Calculated properties

DFT (PBEsol) run on Cu3AsS4 in Fmm2 (remark: doubtful: it relaxed to a cell whose proportions differ from the given one's by over 8%) finished: power reflection coefficient at 589 nm = 32.15 %, 589 nm refractive index = 3.242, extinction coefficient at 589 nm = 1.057, 193 nm refractive index = 2.592, extinction coefficient at 193 nm = 1.678; vs measured: Cu3AsS4 (enargite, Pmn21): refractive index 3.089 (middle principal value)
r2SCAN meta-GGA run on NiPt₅Co₄ in P4/mmm, pressurized to 1.5 GPa finished: power reflection coefficient at 589 nm = 66.16 %, 589 nm refractive index = 3.085, extinction coefficient at 589 nm = 4.447, 193 nm refractive index = 1.195, extinction coefficient at 193 nm = 1.632